Formula, System, Functional, Remark, Thermochemical threshold energy at 0 K [eV]
gas-phase dissociative ionization e⁻ + Si(nPr)Cl3 → Si(nPr)Cl2 + Cl⁺ + 2 e⁻, -, r2SCAN-D4//ωB97X-D3(BJ), not checked against measurements, 17.70
gas-phase DEA channel Cu(CO)3 + e⁻ → Cu(CO)2⁻ + CO, -, B2GP-PLYP-D3(BJ)//ωB97X-D3(BJ), not checked against measurements, 0.14
gas-phase dissociative electron attachment e⁻ + In(NHMe) → In⁻ + NHMe, -, CCSD(T)//ωB97X-D3(BJ), not checked against measurements; an atom's spin-orbit lowering may be too small, 2.43
gas-phase ion-pair formation e⁻ + HNEtMe → CH2NHMe⁺ + CH3⁻ + e⁻, parent molecule: ethylmethylamine, CCSD(T)//ωB97X-D3(BJ), not checked against measurements, 9.18